* *CH$_{3}$ decomposition to *CH$_{2}$ + *H over Ir(211) already covered by 8.2 CH$_{3}$/nm², cell cross-section 1.09 nm^2: rev-vdW-DF2 (remark: this method missed its lab check on clean surfaces' barriers; the barrier may be too high, as the path starts above the reactants' lowest state) forward barrier E$_{a}$,fwd, referenced to the adsorbed reactant 0.53 eV, change in apparent activation energy relative to the clean surface, both measured from the gas phase 1.62 eV
* Cp–SiI$_{3}$ bond breaking, cyclo[CH(SiI$_{3}$)CHCHCHCH]* → (Cp)* + SiI$_{3}$*, on Si/Ti-terminated C54 TiSi$_{2}$ (131) (lattice parameters a < b < c): rev-vdW-DF2 (remark: this method missed its lab check; it probably has a faster way to split) forward barrier E$_{a}$,fwd, referenced to the adsorbed reactant 0.10 eV, E$_{TS}$ − E(gas-phase reactant) -2.29 eV
* reaction HCOOH* → HCO* + OH* on Ru(0001) precovered with 1.3 cod per nm², 1.59 nm² cell, cod: 1,5-cyclooctadiene: optB88-vdW//rev-vdW-DF2 (remark: the same calculation in rev-vdW-DF2 missed its lab check on clean surfaces' barriers) forward barrier E$_{a}$,fwd, referenced to the adsorbed reactant 0.21 eV, reverse barrier referenced to the products adsorbed separately 0.70 eV
* CH$_{3}$CH(CH$_{3}$)O* → CH$_{3}$C(CH$_{3}$)O* + H* on Si/Ti-terminated Ti$_{5}$Si$_{3}$(0001): r²SCAN+rVV10//rev-vdW-DF2 (remark: the same calculation in rev-vdW-DF2 missed its lab check; run without spin, with rev-vdW-DF2's change with spin added; the program warned about an electronic state; the barrier may be too low, as DFT didn't follow the whole path) forward barrier E$_{a}$,fwd, referenced to the adsorbed reactant 1.13 eV
* elementary step H$_{2}$* → 2H* on Mo(321) with a Br precoverage of 7.2 × 10¹⁴ atoms/cm², cell cross-section 1.11 nm^2: r²SCAN+rVV10//rev-vdW-DF2 (remark: the same calculation in rev-vdW-DF2 missed its lab check on clean surfaces' barriers) forward barrier E$_{a}$,fwd, referenced to the adsorbed reactant 0.09 eV, reverse barrier referenced to the products adsorbed separately 1.47 eV, E$_{TS}$ − E(gas-phase reactant) -0.25 eV, change in apparent activation energy relative to the clean surface, both measured from the gas phase 0.31 eV
* Rh(acac)3* -> Rh(CH$_{3}$C(O)CHC(CH$_{2}$)O)(acac)2* + H* on Rh(211), CO precoverage 5.6 per nm², 1.78 nm² cell, acac: acetylacetonate: RPBE//rev-vdW-DF2 (remark: the reactant is unbound in this method, so this means little) forward barrier E$_{a}$,fwd, referenced to the adsorbed reactant 0.49 eV
* HF(ads) → F(ads) + H(ads) on Mo$_{3}$Si(110) (Si termination) with 8.9 F nm⁻² preadsorbed, cell cross-section 1.35 nm^2: r²SCAN+rVV10//rev-vdW-DF2 (remark: the same calculation in rev-vdW-DF2 missed its lab check on clean surfaces' barriers; the surface itself rearranges) forward barrier E$_{a}$,fwd, referenced to the adsorbed reactant 0.92 eV, reverse barrier referenced to the products adsorbed separately 1.40 eV
* Hf(NH)F₂(ads) → HfNF₂(ads) + H(ads) on HfN(100) with mixed Hf/N termination: rev-vdW-DF2 (remark: this method missed its lab check; the barrier may be too low, as DFT didn't follow the whole path) forward barrier E$_{a}$,fwd, referenced to the adsorbed reactant 1.06 eV
* Si$_{3}$H$_{8}$(ads) → SiH$_{3}$SiHSiH$_{3}$(ads) + H(ads) on NbSi$_{2}$(10$\bar{1}$2) (Si termination, Si precoverage 13.7 nm⁻²), cell cross-section 1.53 nm^2: RPBE//rev-vdW-DF2 (remark: the layer has a lower arrangement that the search missed; the reactant is unbound in this method, so this means little) forward barrier E$_{a}$,fwd, referenced to the adsorbed reactant 0.73 eV
* the reaction SiH3Cl* → SiH2Cl* + H* on Si-terminated TaSi2(10-12) precovered with 7.9 CH3O per nm², 1.53 nm² cell: RPBE//rev-vdW-DF2 (remark: the surface itself rearranges; an adsorbed state may be short-lived; it may split as it lands; the layer has a lower arrangement that the search missed; the saddle has no imaginary mode on a rigid slab; the search may have missed a lower arrangement of the layer; may include a further rebuilding of the surface; the saddle is mainly another motion than the bond's breaking; the reactant is unbound in this method, so this means little) forward barrier E$_{a}$,fwd, referenced to the adsorbed reactant 0.15 eV
* reaction CH3* → CH2* + H* on Si-terminated IrSi(011) (axes b < a < c) precovered with 8.9 CH3 per nm², cell cross-section 1.57 nm^2: optB88-vdW//rev-vdW-DF2 (remark: the same calculation in rev-vdW-DF2 missed its lab check on clean surfaces' barriers; the layer has a lower arrangement that the search missed) forward barrier E$_{a}$,fwd, referenced to the adsorbed reactant 0.56 eV, reverse barrier referenced to the products adsorbed separately 1.01 eV, change in apparent activation energy relative to the clean surface, both measured from the gas phase 0.67 eV
* elementary step HCl* → Cl* + H* on the (110) surface of CoAl terminated by both Al and Co, pre-covered with 7.7 Cl per nm², cell cross-section 0.91 nm^2: RPBE//rev-vdW-DF2 (remark: the saddle is mainly another motion than the bond's breaking; the reactant is unbound in this method, so this means little) forward barrier E$_{a}$,fwd, referenced to the adsorbed reactant 0.59 eV
* SiH$_{3}$SiH$_{2}$SiH$_{2}$* → SiH$_{2}$SiH$_{2}$* + SiH$_{3}$* on the Ni/Si-terminated NiSi(010) surface (b < a < c): rev-vdW-DF2 (remark: this method missed its lab check; an adsorbate has partly split) forward barrier E$_{a}$,fwd, referenced to the adsorbed reactant 0.51 eV
* C$_{2}$H$_{5}$* → CH$_{3}$CH* + H* on Al/Cu-terminated θ-CuAl$_{2}$(101): rev-vdW-DF2 (remark: this method missed its lab check) forward barrier E$_{a}$,fwd, referenced to the adsorbed reactant 1.26 eV
* the reaction CHCHCHCHC* → CHCHC* + C2H2* on Si-terminated HfSi(210) (axes b < c < a): RPBE//rev-vdW-DF2 (remark: a much lower path may exist) forward barrier E$_{a}$,fwd, referenced to the adsorbed reactant 1.75 eV
* the reaction ScCp3* → Sc(cyclo[CCHCHCHCH])Cp2* + H* on Al/Sc-terminated Al3Sc(111) precovered with 6.9 H per nm², 2.03 nm² cell: r²SCAN+rVV10//rev-vdW-DF2 (remark: the same calculation in rev-vdW-DF2 missed its lab check on clean surfaces' barriers; the surface itself rearranges; the search may have missed a lower arrangement of the layer; only an estimate, as no saddle converged) forward barrier E$_{a}$,fwd, referenced to the adsorbed reactant 0.71 eV, change in apparent activation energy relative to the clean surface, both measured from the gas phase 0.16 eV
* reaction CoCp(CO)2* → Co(CO)2* + (Cp)* on Si-terminated CoSi2(111) precovered with 2.0 (Cp) per nm², cell cross-section 1.49 nm^2: optB88-vdW//rev-vdW-DF2 (remark: the same calculation in rev-vdW-DF2 missed its lab check on clean surfaces' barriers; the layer rearranges into a higher form than its reference, and a lower one may exist; the search may have missed a lower arrangement of the layer; DFT didn't follow the whole path) forward barrier E$_{a}$,fwd, referenced to the adsorbed reactant 1.06 eV
* the reaction Cu(vtms)* → Cu* + vtms* on Al/Cu-terminated η2-CuAl(001) (axes b < c < a), vtms: vinyltrimethylsilane, SiC5H12: rev-vdW-DF2 (remark: this method missed its lab check; DFT didn't follow the whole path) forward barrier E$_{a}$,fwd, referenced to the adsorbed reactant 0.42 eV
* reaction Al(acac)Cl* → Al(acac)* + Cl* on Al-terminated Ni2Al3(10-11), acac: acetylacetonate: r²SCAN+rVV10//rev-vdW-DF2 (remark: the same calculation in rev-vdW-DF2 missed its lab check; the saddle has no imaginary mode on a rigid slab) forward barrier E$_{a}$,fwd, referenced to the adsorbed reactant 0.67 eV
* reaction Si3H8* → SiH3SiHSiH3* + H* on Si-terminated MnP-type RhSi(011) (axes b < a < c) precovered with 4.4 CH2CHCH2 per nm², cell cross-section 1.58 nm^2: r²SCAN+rVV10//rev-vdW-DF2 (remark: the same calculation in rev-vdW-DF2 missed its lab check on clean surfaces' barriers; the saddle has no imaginary mode on a rigid slab; the barrier may be too low, as DFT didn't follow the whole path) forward barrier E$_{a}$,fwd, referenced to the adsorbed reactant 1.27 eV, E$_{TS}$ − E(gas-phase reactant) 0.79 eV
* AlH$_{2}$F* → AlHF* + H* over the clean Al-terminated D023-ZrAl$_{3}$(110) surface: rev-vdW-DF2 (remark: this method missed its lab check) forward barrier E$_{a}$,fwd, referenced to the adsorbed reactant 0.27 eV, E$_{TS}$ − E(gas-phase reactant) -1.78 eV
* reaction cyclo[CH2CH2CHCHCH]* → CpH* + H* on Mo/Si-terminated tetragonal MoSi2(110): optB88-vdW//rev-vdW-DF2 (remark: the same calculation in rev-vdW-DF2 missed its lab check) forward barrier E$_{a}$,fwd, referenced to the adsorbed reactant 0.48 eV
* reaction Al(CH3)* → Al* + CH3* on Al/Ni-terminated NiAl(110) precovered with 5.3 Al(CH3) per nm², cell cross-section 0.94 nm^2: r²SCAN+rVV10//rev-vdW-DF2 (remark: the same calculation in rev-vdW-DF2 missed its lab check on clean surfaces' barriers) forward barrier E$_{a}$,fwd, referenced to the adsorbed reactant 2.13 eV, reverse barrier referenced to the products adsorbed separately 0.53 eV, change in apparent activation energy relative to the clean surface, both measured from the gas phase 0.43 eV
* H atom transfer from adsorbed C$_{2}$H$_{6}$ to the Si-terminated Mo$_{5}$Si$_{3}$(110) surface, leaving C$_{2}$H$_{5}$*: rev-vdW-DF2 (remark: this method missed its lab check; the barrier may be too low, as DFT didn't follow the whole path) forward barrier E$_{a}$,fwd, referenced to the adsorbed reactant 0.99 eV, E$_{TS}$ − E(gas-phase reactant) 0.75 eV
* Co(CH$_{2}$CHCH$_{2}$)(CO)$_{3}$(ad) → Co(CH$_{2}$CHCH)(CO)$_{3}$(ad) + H(ad) on Co/Si-terminated CoSi(100) precovered with 20.5 × 10¹⁴ Co atoms/cm², cell cross-section 1.56 nm^2: RPBE//rev-vdW-DF2 (remark: may include the slab's own magnetism; an adsorbed state may be short-lived; it may split as it lands; DFT didn't follow the whole path) forward barrier E$_{a}$,fwd, referenced to the adsorbed reactant 1.00 eV
* Al(CH$_{3}$)$_{3}$* → Al(CH$_{3}$)$_{2}$* + CH$_{3}$* on PF$_{3}$-precovered (3.0 nm⁻²) Al/Rh-terminated RhAl(110), cell cross-section 1.01 nm^2: r²SCAN+rVV10//rev-vdW-DF2 (remark: the same calculation in rev-vdW-DF2 missed its lab check on clean surfaces' barriers; a bond is so stretched that an adsorbate may be little more than its pieces; an adsorbed state may be short-lived) forward barrier E$_{a}$,fwd, referenced to the adsorbed reactant 0.05 eV
* bond scission step AlI$_{3}$* → AlI$_{2}$* + I* on the Al/Ir-terminated (110) facet of IrAl at an initial coverage of 9.8 F* per nm², cell cross-section 1.02 nm^2: optB88-vdW//rev-vdW-DF2 (remark: the same calculation in rev-vdW-DF2 missed its lab check on clean surfaces' barriers; the surface itself rearranges; the layer rearranges into a higher form than its reference, and a lower one may exist; an adsorbate has partly split; it may split as it lands; a ligand has nearly left the adsorbed molecule; the layer has a lower arrangement that the search missed; the barrier may be too high, as the path starts above the reactants' lowest state; the saddle has no imaginary mode on a rigid slab; the search may have missed a lower arrangement of the layer; may include a further rebuilding of the surface) forward barrier E$_{a}$,fwd, referenced to the adsorbed reactant 0.39 eV
* decomposition of NiCl$_{2}$* to NiCl* + Cl* over silicon-terminated NiSi$_{2}$(111) with preadsorbed hydrogen (7.8 atoms/nm²), cell cross-section 1.15 nm^2: RPBE//rev-vdW-DF2 (remark: the layer rearranges into a higher form than its reference, and a lower one may exist; it may split as it lands) forward barrier E$_{a}$,fwd, referenced to the adsorbed reactant 0.49 eV
* Ta(CH$_{3}$)$_{3}$Cl$_{2}$(a) → Ta(CH$_{3}$)$_{2}$Cl$_{2}$(a) + CH$_{3}$(a) on Al-terminated Al$_{3}$Ta(110) with 5.0 adsorbed C$_{2}$H$_{5}$ per nm², cell cross-section 1.4 nm^2: rev-vdW-DF2 (remark: this method missed its lab check on clean surfaces' barriers; the barrier may be too high, as the path starts above the reactants' lowest state; a lower path may have been missed; DFT didn't follow the whole path) forward barrier E$_{a}$,fwd, referenced to the adsorbed reactant 1.54 eV, E$_{TS}$ − E(gas-phase reactant) 1.12 eV
* the reaction CHCHCCHCHCHC* → CCHCHCHC* + C2H2* on Pt(111): rev-vdW-DF2 (remark: this method missed its lab check) forward barrier E$_{a}$,fwd, referenced to the adsorbed reactant 1.36 eV
* the reaction CH2CHCC* → CHCHCC* + H* on Al/Ru-terminated RuAl(110): r²SCAN+rVV10//rev-vdW-DF2 (remark: the same calculation in rev-vdW-DF2 missed its lab check; the slab's lower magnetic state isn't used) forward barrier E$_{a}$,fwd, referenced to the adsorbed reactant 0.22 eV
* reaction Ni(CH2CHCH2)(Cp)* → Ni(CH2CCH2)(Cp)* + H* on Ni-terminated δ-Ni2Si(100) (axes b < a < c) precovered with 5.7 CH3 per nm², cell cross-section 1.05 nm^2: optB88-vdW//rev-vdW-DF2 (remark: the same calculation in rev-vdW-DF2 missed its lab check on clean surfaces' barriers; the layer rearranges into a higher form than its reference, and a lower one may exist) forward barrier E$_{a}$,fwd, referenced to the adsorbed reactant 0.86 eV